Computed values

* HfSiO4 (space group I41/amd), vacancy of Si, in its lowest form at each charge: HSEsol (remark: the same atoms are lower as another defect; not checked against measurements) V_rel (q = 0) 3.5 Å3
* 3C-SiC (space group F-43m), interstitial Ge, in the lowest form on its migration path: PBEsol (remark: a rival form or path lies close; not checked against measurements) V_rel (q = 0) 23.1 Å3
* C54-titanium disilicide, sulfur dopant on a silicon site: PBEsol (remark: not checked against measurements) relaxation volume -1.5 Å3, formation energy sensitivity to equibiaxial tensile strain in the (001) plane, ∂E_form/∂ε 18 meV/%, strain derivative of the defect formation energy under uniaxial tension along [100] 9 meV/%
* monoclinic IGZO (InGaZnO4) (space group P2/m), fluorine interstitial, ordered-cation model, ground-state structure for each q: HSE06 (remark: not checked against measurements) relaxation volume (charge state -1, electron reservoir at the VBM) 6.4 Å3, defect relaxation volume in charge state -1 at E_F = E_CBM 2.7 Å3, formation energy shift per percent of tensile biaxial (001) strain, q = -1, at E_F = E_V -199 meV/%, strain derivative of the defect formation energy under uniaxial tension along [100], charge state -1, Fermi level at the VBM -45 meV/%
* α-Al2O3 (space group R-3c), interstitial O next to interstitial O, in its lowest form at each charge: HSE06 (remark: not checked against measurements) relaxation volume (charge state +1, electron reservoir at the VBM) 20.2 Å3, defect relaxation volume in charge state +1 at E_F = E_CBM 28.4 Å3
* o-hafnium oxide (space group Pca21), defect pair of a fluorine dopant on an oxygen site and a titanium dopant on a hafnium site, most favourable atomic arrangement for each defect charge: HSE06 (remark: not checked against measurements) relaxation volume (charge state -1, electron reservoir at the VBM) 2.8 Å3, defect relaxation volume in charge state -1 at E_F = E_CBM 1.4 Å3
* rutile GeO2 (space group P42/mnm), N on O's site next to a vacancy of O, in its lowest form at each charge: r2SCAN (remark: not checked against measurements) relaxation volume (charge state -1, electron reservoir at the VBM) 4.7 Å3, defect relaxation volume in charge state -1 at E_F = E_CBM -3.6 Å3, formation energy shift per percent of tensile biaxial (001) strain, q = -1, at E_F = E_V -171 meV/%, rate of change of the formation energy with uniaxial-stress tensile strain along [100], q = -1, Fermi energy at the valence band edge, lowest value over orientations -51 meV/%, max ∂E_form/∂ε for [100] uniaxial stress, tension positive, maximum taken over orientations, charge state q = -1, ε_F = VBM -40 meV/%
* zinc-blende gallium arsenide (space group F-43m), copper dopant on a gallium site, most favourable atomic arrangement for each defect charge: r2SCAN relaxation volume (charge state -2, electron reservoir at the VBM) -4.3 Å3, defect relaxation volume in charge state -2 at E_F = E_CBM -39.8 Å3, formation energy shift per percent of tensile biaxial (001) strain, q = -2, at E_F = E_V 22 meV/%, strain derivative of the defect formation energy under uniaxial tension along [110], charge state -2, Fermi level at the VBM 11 meV/%
* L12 scandium trialuminide, ruthenium dopant on a scandium site: PBEsol (remark: not checked against measurements) relaxation volume -6.3 Å3, lowest (most negative or least positive) strain derivative of the formation energy among defect orientations, (001) biaxial tension 40 meV/%, largest (most positive or least negative) strain derivative of the formation energy among defect orientations, (001) biaxial tension 90 meV/%, minimum ∂E_form/∂ε over orientations, uniaxial tension along [100] with lateral relaxation -4 meV/%, highest slope of formation energy vs. tensile strain among defect orientations, uniaxial stress along [100] 37 meV/%
* baddeleyite (zirconia), lead dopant on a zirconium site, most favourable atomic arrangement for each defect charge: HSE06 (remark: not checked against measurements) V_rel (q = 0) 3.9 Å3, rate of change of formation energy with (001) in-plane biaxial tensile strain at charge 0 -47 meV/%, strain derivative of the defect formation energy under uniaxial tension along [100], charge state 0 -15 meV/%
* hexagonal lanthanum oxide (space group P-3m1), defect pair of a zinc dopant on a lanthanum site and a vacancy on the lanthanum sublattice, most stable configuration on the diffusion path: DD-r2SCAN (remark: the pair may not be bound; a rival form or path lies close; not checked against measurements) relaxation volume (charge state -4, electron reservoir at the VBM) 3.0 Å3, defect relaxation volume in charge state -4 at E_F = E_CBM 1.1 Å3
* cubic copper (Cu) (space group Fm-3m), substitutional yttrium atom: PBEsol (remark: this method missed its lab check) relaxation volume 15.6 Å3, formation energy sensitivity to equibiaxial tensile strain in the (111) plane, ∂E_form/∂ε -209 meV/%, strain derivative of the defect formation energy under uniaxial tension along [100] -28 meV/%